Simulation summary

r²SCAN gives Ba2Zn2In (C2/m) a reflectance at a wavelength of 450 nm of 53 %, a reflectance at a wavelength of 550 nm of 52 %, a reflectance at a wavelength of 633 nm of 51 % and a reflectance at a wavelength of 650 nm of 50 %.

r²SCAN predicts that La2Ru3Ir (R-3m) has a reflectance at a wavelength of 450 nm of 56 %, a reflectance at a wavelength of 550 nm of 63 %, a reflectance at a wavelength of 633 nm of 68 % and a reflectance at a wavelength of 650 nm of 68 %.

r²SCAN predicts that HfRhPtAu (I-4m2) has a reflectance at a wavelength of 450 nm of 56 %, a reflectance at a wavelength of 550 nm of 47 %, a reflectance at a wavelength of 633 nm of 52 % and a reflectance at a wavelength of 650 nm of 53 %.

r²SCAN predicts that murchisite (Cr5S6) has a reflectance at a wavelength of 450 nm of 27 %, a reflectance at a wavelength of 550 nm of 28 %, a reflectance at a wavelength of 633 nm of 31 % and a reflectance at a wavelength of 650 nm of 31 %.

r²SCAN gives TaNi4Pt (F-43m) a reflectance at a wavelength of 450 nm of 56 %, a reflectance at a wavelength of 550 nm of 57 %, a reflectance at a wavelength of 633 nm of 61 % and a reflectance at a wavelength of 650 nm of 62 %.

r²SCAN predicts that Sc4InSnN2 (P-6m2) has a reflectance at a wavelength of 450 nm of 42 %, a reflectance at a wavelength of 550 nm of 50 %, a reflectance at a wavelength of 633 nm of 55 % and a reflectance at a wavelength of 650 nm of 56 %.

r²SCAN gives YPt4 (Imma) a reflectance at a wavelength of 450 nm of 57 %, a reflectance at a wavelength of 550 nm of 59 %, a reflectance at a wavelength of 633 nm of 62 % and a reflectance at a wavelength of 650 nm of 62 %.

r²SCAN gives Rh2HfAl (Fm-3m) a reflectance at a wavelength of 450 nm of 34 %, a reflectance at a wavelength of 550 nm of 41 %, a reflectance at a wavelength of 633 nm of 48 % and a reflectance at a wavelength of 650 nm of 48 %.

r²SCAN predicts that LaAu3Ga7 (R-3c) has a reflectance at a wavelength of 450 nm of 64 %, a reflectance at a wavelength of 550 nm of 65 %, a reflectance at a wavelength of 633 nm of 66 % and a reflectance at a wavelength of 650 nm of 67 %.

r²SCAN predicts that Mg2Co3Si (P63/mmc) has a reflectance at a wavelength of 450 nm of 52 %, a reflectance at a wavelength of 550 nm of 56 %, a reflectance at a wavelength of 633 nm of 60 % and a reflectance at a wavelength of 650 nm of 61 %.

r²SCAN+U gives Ag2CrO2 (P-3m1) a reflectance at a wavelength of 450 nm of 16 %, a reflectance at a wavelength of 550 nm of 21 %, a reflectance at a wavelength of 633 nm of 39 % and a reflectance at a wavelength of 650 nm of 41 %.

r²SCAN predicts that WIrP (Pnma) has a reflectance at a wavelength of 450 nm of 54 %, a reflectance at a wavelength of 550 nm of 54 %, a reflectance at a wavelength of 633 nm of 55 % and a reflectance at a wavelength of 650 nm of 55 %.

r²SCAN predicts that cubic Laves phase EuPd2 has a reflectance at a wavelength of 450 nm of 55 %, a reflectance at a wavelength of 550 nm of 57 %, a reflectance at a wavelength of 633 nm of 55 % and a reflectance at a wavelength of 650 nm of 56 %.

r²SCAN gives TaV2Mo8 (C2/m) a reflectance at a wavelength of 450 nm of 58 %, a reflectance at a wavelength of 550 nm of 58 %, a reflectance at a wavelength of 633 nm of 60 % and a reflectance at a wavelength of 650 nm of 61 %.

r²SCAN predicts that InGa12Al6 (R-3m) has a reflectance at a wavelength of 450 nm of 85 %, a reflectance at a wavelength of 550 nm of 86 %, a reflectance at a wavelength of 633 nm of 87 % and a reflectance at a wavelength of 650 nm of 86 %.

r²SCAN gives Sr3Au2Ge2 (C2/m) a reflectance at a wavelength of 450 nm of 48 %, a reflectance at a wavelength of 550 nm of 46 %, a reflectance at a wavelength of 633 nm of 39 % and a reflectance at a wavelength of 650 nm of 38 %.

r²SCAN gives TiCoRhGe (F-43m) a reflectance at a wavelength of 450 nm of 51 %, a reflectance at a wavelength of 550 nm of 55 %, a reflectance at a wavelength of 633 nm of 50 % and a reflectance at a wavelength of 650 nm of 49 %.

r²SCAN predicts that Ca2NiPtZn (Imm2) has a reflectance at a wavelength of 450 nm of 43 %, a reflectance at a wavelength of 550 nm of 50 %, a reflectance at a wavelength of 633 nm of 55 % and a reflectance at a wavelength of 650 nm of 56 %.

r²SCAN predicts that Mg2Ni3Rh (R-3m) has a reflectance at a wavelength of 450 nm of 59 %, a reflectance at a wavelength of 550 nm of 64 %, a reflectance at a wavelength of 633 nm of 63 % and a reflectance at a wavelength of 650 nm of 63 %.

r²SCAN predicts that Mg2ZnSn (P4/mmm) has a reflectance at a wavelength of 450 nm of 80 %, a reflectance at a wavelength of 550 nm of 78 %, a reflectance at a wavelength of 633 nm of 68 % and a reflectance at a wavelength of 650 nm of 67 %.

r²SCAN gives La2PdGa3Al4 (P-4m2) a reflectance at a wavelength of 450 nm of 55 %, a reflectance at a wavelength of 550 nm of 60 %, a reflectance at a wavelength of 633 nm of 61 % and a reflectance at a wavelength of 650 nm of 61 %.

r²SCAN gives TaPd5Pt6 (Immm) a reflectance at a wavelength of 450 nm of 64 %, a reflectance at a wavelength of 550 nm of 66 %, a reflectance at a wavelength of 633 nm of 69 % and a reflectance at a wavelength of 650 nm of 69 %.

r²SCAN gives TiCuSn2 (P4/nmm) a reflectance at a wavelength of 450 nm of 55 %, a reflectance at a wavelength of 550 nm of 57 %, a reflectance at a wavelength of 633 nm of 58 % and a reflectance at a wavelength of 650 nm of 58 %.

r²SCAN predicts that LaScAl6 (P-6m2) has a reflectance at a wavelength of 450 nm of 61 %, a reflectance at a wavelength of 550 nm of 64 %, a reflectance at a wavelength of 633 nm of 62 % and a reflectance at a wavelength of 650 nm of 61 %.

r²SCAN gives Mg8Ir2Bi3 (Cmmm) a reflectance at a wavelength of 450 nm of 47 %, a reflectance at a wavelength of 550 nm of 55 %, a reflectance at a wavelength of 633 nm of 58 % and a reflectance at a wavelength of 650 nm of 58 %.

r²SCAN predicts that Sr2Cu3Ga2 (C2/m) has a reflectance at a wavelength of 450 nm of 48 %, a reflectance at a wavelength of 550 nm of 55 %, a reflectance at a wavelength of 633 nm of 56 % and a reflectance at a wavelength of 650 nm of 56 %.

r²SCAN gives HfTi2NbN4 (P2/m) a reflectance at a wavelength of 450 nm of 53 %, a reflectance at a wavelength of 550 nm of 81 %, a reflectance at a wavelength of 633 nm of 88 % and a reflectance at a wavelength of 650 nm of 88 %.

r²SCAN gives NaLaCu2P2 (P-3m1) a reflectance at a wavelength of 450 nm of 32 %, a reflectance at a wavelength of 550 nm of 36 %, a reflectance at a wavelength of 633 nm of 43 % and a reflectance at a wavelength of 650 nm of 44 %.

r²SCAN predicts that Y4PdAg3 (P4/mmm) has a reflectance at a wavelength of 450 nm of 33 %, a reflectance at a wavelength of 550 nm of 39 %, a reflectance at a wavelength of 633 nm of 52 % and a reflectance at a wavelength of 650 nm of 56 %.

r²SCAN gives LaAu8Zn4 (I4/mmm) a reflectance at a wavelength of 450 nm of 62 %, a reflectance at a wavelength of 550 nm of 72 %, a reflectance at a wavelength of 633 nm of 77 % and a reflectance at a wavelength of 650 nm of 77 %.

r²SCAN gives Ba2IrPdGa6 (R-3m) a reflectance at a wavelength of 450 nm of 54 %, a reflectance at a wavelength of 550 nm of 55 %, a reflectance at a wavelength of 633 nm of 50 % and a reflectance at a wavelength of 650 nm of 50 %.

r²SCAN predicts that Sc3Pd2 (P4/mbm) has a reflectance at a wavelength of 450 nm of 37 %, a reflectance at a wavelength of 550 nm of 52 %, a reflectance at a wavelength of 633 nm of 59 % and a reflectance at a wavelength of 650 nm of 60 %.